Relaxed structures from a DFT study of V at the Σ5 (210)[001] symmetric tilt grain boundary in fcc Cu

They can include metastable forms and reference structures, such as a clean host or a free molecule. Learned potentials proposed many of the starting structures, and made any amorphous part.

A periodic cell (Cu180V, net moment 2.5 μB), relaxed in r2SCAN with the first 30 atoms held:
181
Lattice="10.727 0 0 3.5757 7.9954 0 0 0 24.6857" pbc="T T T"
Cu 2.682 3.903 0
Cu 6.257 3.903 0
Cu 9.833 3.903 0
Cu 4.47 7.901 0
Cu 8.045 7.901 0
Cu 11.621 7.901 0
Cu 4.47 2.358 1.133
Cu 8.045 2.358 1.133
Cu 11.621 2.358 1.133
Cu 6.257 6.355 1.133
Cu 9.833 6.355 1.133
Cu 13.409 6.355 1.133
Cu 2.682 0.771 1.672
Cu 6.257 0.771 1.672
Cu 9.833 0.771 1.672
Cu 4.47 4.769 1.672
Cu 8.045 4.769 1.672
Cu 11.621 4.769 1.672
Cu 2.682 0.771 23.013
Cu 6.257 0.771 23.013
Cu 9.833 0.771 23.013
Cu 4.47 4.769 23.013
Cu 8.045 4.769 23.013
Cu 11.621 4.769 23.013
Cu 4.47 2.358 23.553
Cu 8.045 2.358 23.553
Cu 11.621 2.358 23.553
Cu 6.257 6.355 23.553
Cu 9.833 6.355 23.553
Cu 13.409 6.355 23.553
Cu 2.682 3.198 2.549
Cu 4.467 7.2 2.549
Cu 6.259 3.198 2.551
Cu 9.833 3.197 2.556
Cu 8.045 7.198 2.551
Cu 11.624 7.198 2.55
Cu 0.89 1.554 3.396
Cu 4.471 1.552 3.389
Cu 8.047 1.554 3.397
Cu 2.683 5.554 3.387
Cu 6.255 5.553 3.388
Cu 9.833 5.556 3.379
Cu 4.468 3.965 4.131
Cu 8.042 3.966 4.136
Cu 11.624 3.967 4.133
Cu 6.248 7.963 4.136
Cu 9.841 7.96 4.14
Cu 13.408 7.967 4.146
Cu 2.682 2.362 4.94
Cu 6.255 2.358 4.943
Cu 4.463 6.366 4.942
Cu 8.041 6.364 4.94
Cu 11.63 6.363 4.942
Cu 9.834 2.362 4.963
Cu 4.467 0.74 5.738
Cu 2.69 4.755 5.749
Cu 6.244 4.751 5.744
Cu 9.836 4.764 5.715
Cu 0.886 0.757 5.772
Cu 8.053 0.75 5.775
Cu 4.468 3.148 6.521
Cu 8.03 3.148 6.516
Cu 11.636 3.154 6.519
Cu 6.243 7.145 6.528
Cu 9.84 7.139 6.533
Cu 13.414 7.157 6.546
Cu 2.706 1.534 7.321
Cu 6.233 1.523 7.321
Cu 4.466 5.547 7.34
Cu 8.028 5.54 7.312
Cu 11.639 5.553 7.326
Cu 9.828 1.549 7.39
Cu 9.832 3.963 8.047
Cu 2.704 3.943 8.139
Cu 6.234 3.937 8.129
Cu 8.041 7.912 8.127
Cu 11.62 7.927 8.179
Cu 4.47 7.951 8.169
Cu 4.471 2.346 8.906
Cu 7.982 2.341 8.878
Cu 11.677 2.349 8.881
Cu 9.825 6.321 8.905
Cu 6.236 6.351 8.905
Cu 13.435 6.357 8.921
Cu 2.722 0.697 9.724
Cu 6.21 0.683 9.721
Cu 11.657 4.749 9.706
Cu 7.995 4.751 9.695
Cu 9.834 0.689 9.82
Cu 4.479 4.714 9.753
V 9.823 3.207 10.413
Cu 2.701 3.15 10.611
Cu 6.245 3.163 10.616
Cu 4.498 7.11 10.643
Cu 8.031 7.141 10.618
Cu 11.601 7.11 10.632
Cu 1.019 1.507 11.178
Cu 7.908 1.496 11.176
Cu 4.474 1.561 11.203
Cu 2.681 5.51 11.2
Cu 6.276 5.546 11.212
Cu 9.808 5.58 11.206
Cu 4.478 3.998 12.339
Cu 13.408 7.733 12.329
Cu 6.318 7.953 12.346
Cu 9.764 7.951 12.347
Cu 9.824 2.078 12.431
Cu 8.043 3.978 12.362
Cu 11.605 3.98 12.356
Cu 7.847 1.546 13.521
Cu 1.079 1.551 13.519
Cu 4.472 1.566 13.483
Cu 2.685 5.539 13.488
Cu 9.822 5.539 13.488
Cu 6.258 5.565 13.486
Cu 11.593 7.14 14.042
Cu 4.489 7.155 14.049
Cu 2.736 3.187 14.092
Cu 6.2 3.195 14.093
Cu 8.045 7.134 14.067
Cu 9.83 3.255 14.348
Cu 9.826 0.76 14.844
Cu 2.742 0.712 14.973
Cu 6.194 0.704 14.98
Cu 4.471 4.76 14.954
Cu 8.007 4.752 14.979
Cu 11.651 4.758 14.971
Cu 4.469 2.372 15.789
Cu 8 2.372 15.795
Cu 11.661 2.377 15.792
Cu 9.831 6.343 15.774
Cu 6.247 6.367 15.783
Cu 13.414 6.4 15.753
Cu 2.697 3.972 16.548
Cu 4.465 7.969 16.504
Cu 11.621 7.958 16.501
Cu 6.237 3.96 16.56
Cu 9.833 3.98 16.627
Cu 8.043 7.929 16.566
Cu 9.831 1.564 17.305
Cu 4.461 5.574 17.347
Cu 2.689 1.561 17.355
Cu 6.247 1.554 17.358
Cu 8.032 5.559 17.367
Cu 11.637 5.573 17.353
Cu 9.842 7.158 18.149
Cu 13.41 7.178 18.137
Cu 4.465 3.169 18.167
Cu 8.034 3.166 18.167
Cu 11.633 3.172 18.164
Cu 6.243 7.168 18.157
Cu 0.887 0.773 18.913
Cu 4.468 0.764 18.936
Cu 8.05 0.767 18.912
Cu 2.686 4.772 18.936
Cu 6.247 4.77 18.937
Cu 9.837 4.776 18.955
Cu 2.682 2.375 19.745
Cu 6.255 2.375 19.744
Cu 9.834 2.377 19.725
Cu 4.463 6.38 19.742
Cu 8.042 6.378 19.743
Cu 11.629 6.379 19.742
Cu 8.043 3.979 20.549
Cu 6.252 7.977 20.546
Cu 9.837 7.973 20.541
Cu 13.408 7.977 20.54
Cu 4.468 3.977 20.553
Cu 11.624 3.978 20.551
Cu 0.89 1.561 21.29
Cu 4.47 1.559 21.297
Cu 8.049 1.562 21.288
Cu 2.683 5.56 21.299
Cu 6.255 5.562 21.295
Cu 9.835 5.563 21.3
Cu 2.681 3.202 22.137
Cu 6.258 3.204 22.135
Cu 9.833 3.203 22.13
Cu 4.468 7.204 22.136
Cu 8.045 7.202 22.134
Cu 11.622 7.204 22.136

A slab (Cu179V, net moment 2.2 μB), relaxed in r2SCAN with the first 30 atoms held:
180
Lattice="10.727 0 0 3.5757 7.9954 0 0 0 36.25" pbc="T T F"
Cu 2.678 0.809 16.051
Cu 6.254 0.809 16.051
Cu 9.829 0.809 16.051
Cu 4.466 4.806 16.051
Cu 8.042 4.806 16.051
Cu 11.617 4.806 16.051
Cu 4.466 2.399 16.594
Cu 8.042 2.399 16.594
Cu 11.617 2.399 16.594
Cu 6.254 6.396 16.594
Cu 9.829 6.396 16.594
Cu 13.405 6.396 16.594
Cu 2.678 3.949 17.728
Cu 6.254 3.949 17.728
Cu 9.829 3.949 17.728
Cu 4.466 7.947 17.728
Cu 8.042 7.947 17.728
Cu 11.617 7.947 17.728
Cu 4.466 2.401 18.861
Cu 8.042 2.401 18.861
Cu 11.617 2.401 18.861
Cu 6.254 6.399 18.861
Cu 9.829 6.399 18.861
Cu 13.405 6.399 18.861
Cu 2.678 0.811 19.405
Cu 6.254 0.811 19.405
Cu 9.829 0.811 19.405
Cu 4.466 4.809 19.405
Cu 8.042 4.809 19.405
Cu 11.617 4.809 19.405
Cu 0.887 1.621 6.487
Cu 4.462 1.62 6.488
Cu 8.039 1.62 6.489
Cu 2.675 5.618 6.489
Cu 6.251 5.618 6.49
Cu 9.825 5.618 6.49
Cu 2.675 3.202 7.162
Cu 6.25 3.202 7.162
Cu 9.827 3.202 7.162
Cu 4.463 7.2 7.163
Cu 8.038 7.2 7.163
Cu 11.614 7.2 7.162
Cu 2.675 0.786 7.91
Cu 6.25 0.786 7.911
Cu 9.827 0.787 7.911
Cu 4.463 4.784 7.912
Cu 8.038 4.784 7.912
Cu 11.614 4.784 7.912
Cu 4.463 2.42 8.765
Cu 8.039 2.42 8.766
Cu 11.615 2.42 8.766
Cu 6.251 6.418 8.767
Cu 9.827 6.418 8.767
Cu 13.402 6.418 8.766
Cu 0.888 0.016 9.56
Cu 4.463 0.016 9.56
Cu 8.039 0.016 9.559
Cu 2.676 4.013 9.559
Cu 6.251 4.014 9.559
Cu 9.827 4.014 9.559
Cu 2.676 1.605 10.348
Cu 6.252 1.605 10.349
Cu 9.828 1.605 10.349
Cu 4.464 5.603 10.35
Cu 8.04 5.603 10.35
Cu 11.616 5.603 10.35
Cu 4.465 3.204 11.157
Cu 8.04 3.205 11.156
Cu 11.616 3.205 11.157
Cu 6.252 7.203 11.158
Cu 9.829 7.203 11.157
Cu 13.404 7.203 11.157
Cu 0.889 0.81 11.953
Cu 4.465 0.81 11.953
Cu 8.041 0.81 11.951
Cu 2.677 4.808 11.952
Cu 6.252 4.808 11.952
Cu 9.828 4.808 11.951
Cu 2.677 2.416 12.755
Cu 6.253 2.415 12.756
Cu 9.828 2.416 12.756
Cu 4.465 6.413 12.757
Cu 8.04 6.413 12.756
Cu 11.616 6.414 12.757
Cu 2.677 0.017 13.565
Cu 6.253 0.016 13.564
Cu 9.828 0.016 13.564
Cu 4.465 4.014 13.563
Cu 8.04 4.014 13.563
Cu 11.616 4.014 13.564
Cu 0.889 1.601 14.327
Cu 4.465 1.601 14.327
Cu 8.04 1.601 14.326
Cu 2.677 5.598 14.328
Cu 6.253 5.599 14.327
Cu 9.828 5.598 14.326
Cu 2.679 3.24 15.16
Cu 6.254 3.24 15.161
Cu 9.829 3.24 15.162
Cu 4.466 7.238 15.162
Cu 8.042 7.238 15.161
Cu 11.617 7.238 15.164
Cu 2.677 3.244 20.285
Cu 6.254 3.243 20.293
Cu 9.83 3.241 20.293
Cu 4.466 7.24 20.294
Cu 8.042 7.238 20.295
Cu 11.618 7.239 20.294
Cu 0.888 1.601 21.133
Cu 4.467 1.602 21.131
Cu 8.041 1.602 21.132
Cu 2.682 5.598 21.133
Cu 6.251 5.601 21.134
Cu 9.827 5.599 21.131
Cu 2.677 0.019 21.891
Cu 6.254 0.018 21.885
Cu 9.827 0.017 21.887
Cu 4.464 4.014 21.887
Cu 8.04 4.019 21.885
Cu 11.617 4.018 21.886
Cu 2.676 2.42 22.686
Cu 6.254 2.418 22.702
Cu 9.826 2.418 22.7
Cu 4.464 6.415 22.707
Cu 8.038 6.417 22.705
Cu 11.617 6.411 22.696
Cu 0.884 0.81 23.508
Cu 4.468 0.811 23.506
Cu 8.041 0.812 23.509
Cu 2.674 4.805 23.513
Cu 6.251 4.81 23.509
Cu 9.829 4.807 23.507
Cu 4.464 3.212 24.29
Cu 8.041 3.212 24.291
Cu 11.613 3.211 24.29
Cu 6.247 7.213 24.305
Cu 9.841 7.203 24.285
Cu 13.392 7.203 24.288
Cu 2.677 1.614 25.086
Cu 6.253 1.607 25.102
Cu 9.825 1.61 25.105
Cu 4.456 5.602 25.108
Cu 8.043 5.613 25.098
Cu 11.618 5.605 25.111
Cu 0.87 0.002 25.907
Cu 4.481 0.002 25.902
Cu 8.038 0.014 25.911
Cu 2.672 3.994 25.921
Cu 6.26 4.004 25.896
Cu 9.822 4.015 25.901
Cu 4.475 2.438 26.699
Cu 8.038 2.428 26.697
Cu 11.601 2.433 26.698
Cu 6.25 6.397 26.696
Cu 9.83 6.42 26.703
Cu 13.397 6.42 26.705
V 2.679 0.814 27.546
Cu 6.24 0.837 27.501
Cu 9.831 0.834 27.503
Cu 4.453 4.834 27.498
Cu 8.046 4.832 27.489
Cu 11.614 4.826 27.502
Cu 6.25 3.22 28.345
Cu 9.824 3.206 28.348
Cu 11.609 7.199 28.339
Cu 2.674 3.219 28.39
Cu 4.436 7.182 28.395
Cu 8.066 7.184 28.387
Cu 0.858 1.628 29.147
Cu 8.031 1.632 29.094
Cu 2.644 5.623 29.118
Cu 6.261 5.636 29.091
Cu 9.843 5.604 29.109
Cu 4.495 1.641 29.15
Cu 6.283 0.035 29.786
Cu 9.783 0.049 29.791
Cu 2.681 0.056 29.845
Cu 8.037 4.04 29.772
Cu 11.597 4.031 29.8
Cu 4.478 4.075 29.784

A slab (Cu179V, net moment 2.9 μB), relaxed in r2SCAN with the first 30 atoms held:
180
Lattice="10.727 0 0 3.5757 7.9954 0 0 0 36.25" pbc="T T F"
Cu 2.678 0.809 16.051
Cu 6.254 0.809 16.051
Cu 9.829 0.809 16.051
Cu 4.466 4.806 16.051
Cu 8.042 4.806 16.051
Cu 11.617 4.806 16.051
Cu 4.466 2.399 16.594
Cu 8.042 2.399 16.594
Cu 11.617 2.399 16.594
Cu 6.254 6.396 16.594
Cu 9.829 6.396 16.594
Cu 13.405 6.396 16.594
Cu 2.678 3.949 17.728
Cu 6.254 3.949 17.728
Cu 9.829 3.949 17.728
Cu 4.466 7.947 17.728
Cu 8.042 7.947 17.728
Cu 11.617 7.947 17.728
Cu 4.466 2.401 18.861
Cu 8.042 2.401 18.861
Cu 11.617 2.401 18.861
Cu 6.254 6.399 18.861
Cu 9.829 6.399 18.861
Cu 13.405 6.399 18.861
Cu 2.678 0.811 19.405
Cu 6.254 0.811 19.405
Cu 9.829 0.811 19.405
Cu 4.466 4.809 19.405
Cu 8.042 4.809 19.405
Cu 11.617 4.809 19.405
Cu 0.888 1.622 6.489
Cu 4.463 1.621 6.49
Cu 8.039 1.622 6.489
Cu 2.676 5.619 6.49
Cu 6.251 5.619 6.49
Cu 9.826 5.619 6.49
Cu 2.675 3.203 7.163
Cu 6.251 3.203 7.163
Cu 9.827 3.203 7.163
Cu 4.463 7.201 7.163
Cu 8.039 7.201 7.163
Cu 11.614 7.201 7.163
Cu 2.675 0.787 7.912
Cu 6.251 0.787 7.912
Cu 9.827 0.788 7.912
Cu 4.463 4.785 7.912
Cu 8.039 4.785 7.912
Cu 11.614 4.785 7.912
Cu 4.463 2.422 8.767
Cu 8.039 2.421 8.766
Cu 11.615 2.422 8.766
Cu 6.251 6.419 8.767
Cu 9.827 6.419 8.767
Cu 13.403 6.419 8.767
Cu 0.888 0.017 9.56
Cu 4.464 0.017 9.559
Cu 8.04 0.017 9.559
Cu 2.676 4.015 9.56
Cu 6.252 4.015 9.559
Cu 9.827 4.015 9.56
Cu 6.253 1.606 10.35
Cu 9.828 1.606 10.35
Cu 8.04 5.604 10.35
Cu 2.677 1.606 10.35
Cu 4.465 5.604 10.35
Cu 11.616 5.604 10.35
Cu 4.465 3.206 11.158
Cu 8.041 3.206 11.157
Cu 11.617 3.206 11.157
Cu 6.253 7.204 11.158
Cu 9.829 7.204 11.157
Cu 13.404 7.204 11.158
Cu 0.889 0.811 11.952
Cu 4.465 0.812 11.952
Cu 8.041 0.812 11.952
Cu 2.677 4.809 11.952
Cu 6.253 4.809 11.951
Cu 9.829 4.809 11.952
Cu 2.677 2.417 12.757
Cu 6.253 2.417 12.756
Cu 9.828 2.417 12.756
Cu 4.465 6.415 12.757
Cu 8.041 6.415 12.756
Cu 11.616 6.415 12.757
Cu 2.677 0.018 13.564
Cu 6.253 0.018 13.564
Cu 9.828 0.018 13.564
Cu 4.465 4.015 13.564
Cu 8.041 4.015 13.563
Cu 11.616 4.015 13.563
Cu 0.889 1.602 14.326
Cu 4.465 1.602 14.326
Cu 8.041 1.602 14.327
Cu 2.677 5.599 14.327
Cu 6.253 5.6 14.326
Cu 9.829 5.599 14.327
Cu 2.678 3.241 15.162
Cu 6.254 3.241 15.162
Cu 9.829 3.241 15.162
Cu 4.466 7.239 15.162
Cu 8.042 7.239 15.162
Cu 11.617 7.239 15.163
Cu 2.677 3.241 20.293
Cu 6.255 3.24 20.294
Cu 9.829 3.239 20.294
Cu 4.465 7.238 20.293
Cu 8.042 7.238 20.295
Cu 11.618 7.237 20.294
Cu 0.888 1.6 21.133
Cu 4.466 1.602 21.132
Cu 8.041 1.6 21.133
Cu 2.676 5.599 21.132
Cu 6.255 5.599 21.133
Cu 9.827 5.599 21.13
Cu 2.675 0.017 21.883
Cu 6.256 0.016 21.887
Cu 9.826 0.017 21.888
Cu 4.465 4.016 21.884
Cu 8.041 4.014 21.887
Cu 11.615 4.015 21.885
Cu 2.675 2.418 22.7
Cu 6.253 2.417 22.703
Cu 9.827 2.416 22.706
Cu 4.462 6.415 22.7
Cu 8.043 6.414 22.706
Cu 11.613 6.412 22.704
Cu 0.885 0.81 23.509
Cu 4.466 0.808 23.498
Cu 8.04 0.81 23.513
Cu 2.673 4.809 23.507
Cu 6.252 4.808 23.506
Cu 9.828 4.806 23.507
Cu 4.463 3.214 24.289
Cu 8.039 3.212 24.296
Cu 11.615 3.21 24.293
Cu 6.253 7.206 24.287
Cu 9.829 7.204 24.298
Cu 13.399 7.21 24.295
Cu 2.687 1.604 25.09
Cu 6.242 1.606 25.097
Cu 9.823 1.611 25.113
Cu 4.463 5.609 25.098
Cu 8.043 5.602 25.107
Cu 11.61 5.606 25.109
Cu 0.893 0.012 25.902
Cu 4.468 0.003 25.898
Cu 8.027 0.001 25.915
Cu 2.673 4.007 25.898
Cu 6.249 4.009 25.904
Cu 9.83 4.002 25.922
Cu 4.46 2.428 26.69
Cu 8.018 2.411 26.696
Cu 11.634 2.414 26.694
Cu 6.248 6.425 26.683
Cu 9.825 6.405 26.718
Cu 13.404 6.419 26.686
Cu 2.693 0.822 27.487
Cu 6.23 0.817 27.495
Cu 9.825 0.799 27.476
Cu 4.459 4.843 27.485
Cu 8.026 4.831 27.507
Cu 11.628 4.847 27.515
Cu 2.68 3.226 28.334
Cu 6.236 3.212 28.338
Cu 8.037 7.192 28.334
V 9.83 3.164 28.45
Cu 4.474 7.224 28.353
Cu 11.601 7.207 28.381
Cu 0.993 1.615 29.123
Cu 4.449 1.633 29.091
Cu 7.943 1.604 29.12
Cu 6.228 5.635 29.078
Cu 2.701 5.677 29.09
Cu 9.819 5.627 29.154
Cu 2.726 0.008 29.8
Cu 6.187 0.034 29.811
Cu 9.834 0.156 29.766
Cu 4.455 4.052 29.772
Cu 7.96 4.059 29.839
Cu 11.696 4.08 29.841

A slab (Cu179V, net moment 3.4 μB), relaxed in r2SCAN with the first 30 atoms held:
180
Lattice="10.727 0 0 3.5757 7.9954 0 0 0 36.25" pbc="T T F"
Cu 2.678 0.809 16.051
Cu 6.254 0.809 16.051
Cu 9.829 0.809 16.051
Cu 4.466 4.806 16.051
Cu 8.042 4.806 16.051
Cu 11.617 4.806 16.051
Cu 4.466 2.399 16.594
Cu 8.042 2.399 16.594
Cu 11.617 2.399 16.594
Cu 6.254 6.396 16.594
Cu 9.829 6.396 16.594
Cu 13.405 6.396 16.594
Cu 2.678 3.949 17.728
Cu 6.254 3.949 17.728
Cu 9.829 3.949 17.728
Cu 4.466 7.947 17.728
Cu 8.042 7.947 17.728
Cu 11.617 7.947 17.728
Cu 4.466 2.401 18.861
Cu 8.042 2.401 18.861
Cu 11.617 2.401 18.861
Cu 6.254 6.399 18.861
Cu 9.829 6.399 18.861
Cu 13.405 6.399 18.861
Cu 2.678 0.811 19.405
Cu 6.254 0.811 19.405
Cu 9.829 0.811 19.405
Cu 4.466 4.809 19.405
Cu 8.042 4.809 19.405
Cu 11.617 4.809 19.405
Cu 0.887 1.621 6.489
Cu 4.463 1.621 6.489
Cu 8.039 1.621 6.489
Cu 2.675 5.618 6.489
Cu 6.251 5.618 6.489
Cu 9.826 5.618 6.489
Cu 2.675 3.202 7.163
Cu 6.251 3.202 7.163
Cu 9.827 3.202 7.163
Cu 4.463 7.2 7.163
Cu 8.039 7.2 7.163
Cu 11.614 7.2 7.163
Cu 2.675 0.786 7.911
Cu 6.251 0.787 7.912
Cu 9.827 0.786 7.912
Cu 4.463 4.784 7.912
Cu 8.039 4.784 7.912
Cu 11.614 4.784 7.912
Cu 4.463 2.42 8.767
Cu 8.039 2.421 8.767
Cu 11.615 2.421 8.766
Cu 6.251 6.418 8.767
Cu 9.827 6.418 8.767
Cu 13.403 6.418 8.767
Cu 0.888 0.016 9.56
Cu 4.464 0.016 9.559
Cu 8.039 0.016 9.559
Cu 2.676 4.014 9.559
Cu 6.252 4.014 9.56
Cu 9.827 4.014 9.559
Cu 2.677 1.605 10.35
Cu 6.252 1.605 10.35
Cu 9.828 1.605 10.35
Cu 4.465 5.603 10.35
Cu 8.04 5.603 10.35
Cu 11.616 5.603 10.35
Cu 4.465 3.205 11.157
Cu 8.041 3.205 11.157
Cu 11.616 3.205 11.157
Cu 6.253 7.203 11.158
Cu 9.829 7.203 11.157
Cu 13.404 7.203 11.158
Cu 0.889 0.81 11.952
Cu 4.465 0.811 11.952
Cu 8.04 0.81 11.952
Cu 2.677 4.808 11.952
Cu 6.253 4.808 11.952
Cu 9.828 4.808 11.952
Cu 2.677 2.416 12.756
Cu 6.253 2.416 12.756
Cu 9.828 2.416 12.756
Cu 4.465 6.414 12.756
Cu 8.04 6.414 12.756
Cu 11.616 6.414 12.756
Cu 2.677 0.017 13.564
Cu 6.253 0.017 13.564
Cu 9.828 0.017 13.564
Cu 4.465 4.015 13.564
Cu 8.041 4.015 13.564
Cu 11.616 4.015 13.564
Cu 0.889 1.601 14.327
Cu 4.465 1.601 14.327
Cu 8.041 1.601 14.327
Cu 2.677 5.599 14.327
Cu 6.253 5.599 14.327
Cu 9.828 5.599 14.326
Cu 2.678 3.241 15.162
Cu 6.254 3.241 15.162
Cu 9.829 3.24 15.161
Cu 4.466 7.238 15.162
Cu 8.041 7.238 15.162
Cu 11.617 7.238 15.162
Cu 2.678 3.24 20.293
Cu 6.253 3.24 20.293
Cu 9.83 3.241 20.294
Cu 4.466 7.238 20.293
Cu 8.041 7.238 20.294
Cu 11.617 7.238 20.294
Cu 0.891 1.601 21.133
Cu 4.465 1.601 21.133
Cu 8.041 1.601 21.133
Cu 2.677 5.599 21.133
Cu 6.252 5.598 21.132
Cu 9.831 5.6 21.133
Cu 2.677 0.017 21.887
Cu 6.252 0.017 21.886
Cu 9.829 0.018 21.885
Cu 4.464 4.015 21.886
Cu 8.04 4.016 21.885
Cu 11.617 4.016 21.886
Cu 2.677 2.417 22.702
Cu 6.251 2.418 22.702
Cu 9.828 2.418 22.701
Cu 4.464 6.415 22.701
Cu 8.039 6.413 22.701
Cu 11.617 6.415 22.703
Cu 0.889 0.809 23.509
Cu 4.463 0.809 23.509
Cu 8.04 0.809 23.505
Cu 2.678 4.806 23.511
Cu 6.249 4.808 23.508
Cu 9.828 4.808 23.506
Cu 4.462 3.209 24.294
Cu 8.038 3.212 24.289
Cu 11.618 3.209 24.291
Cu 6.251 7.206 24.295
Cu 9.826 7.208 24.291
Cu 13.406 7.206 24.292
Cu 2.675 1.604 25.106
Cu 6.252 1.607 25.1
Cu 9.827 1.609 25.097
Cu 4.462 5.605 25.107
Cu 8.039 5.609 25.102
Cu 11.617 5.602 25.102
Cu 0.886 0.008 25.909
Cu 4.461 0.007 25.911
Cu 8.042 0.002 25.898
Cu 2.673 3.995 25.915
Cu 6.25 4.005 25.904
Cu 9.83 4.002 25.899
Cu 4.462 2.414 26.694
Cu 8.04 2.418 26.687
Cu 11.612 2.416 26.694
Cu 6.244 6.421 26.7
Cu 9.836 6.413 26.69
Cu 13.397 6.41 26.696
Cu 2.671 0.817 27.523
Cu 6.266 0.812 27.479
Cu 9.812 0.817 27.481
Cu 4.451 4.811 27.489
Cu 8.044 4.834 27.478
Cu 11.617 4.815 27.497
Cu 6.273 3.191 28.321
Cu 9.802 3.208 28.328
Cu 4.467 7.185 28.343
Cu 8.029 7.195 28.343
Cu 2.673 3.161 28.382
Cu 11.616 7.181 28.355
Cu 0.829 1.625 29.076
Cu 4.512 1.625 29.075
Cu 8.043 1.605 29.094
Cu 2.679 5.591 29.097
Cu 6.251 5.592 29.073
Cu 9.819 5.613 29.094
Cu 6.238 0.027 29.77
Cu 9.841 0.013 29.772
Cu 4.489 4.018 29.771
Cu 8.031 4.035 29.77
Cu 11.592 4.02 29.773
V 2.669 0.052 30.021
